Computed values

compound, space group, system, method, result
fluorite-type Ga2Au, -, -, DFT-r2SCAN, relative energy of the rutile form 171 meV per atom
Ti3ZrN4, Cmmm, -, DFT-PBEsol, shear modulus 183 GPa; Young's modulus 453 GPa
HgMg4Se5, R3m, -, DFT-HSE06, calculated band gap 1.68 eV
Co2Fe2Ge, R-3m, (10-11) slab, DFT-r2SCAN, work function 4.47 eV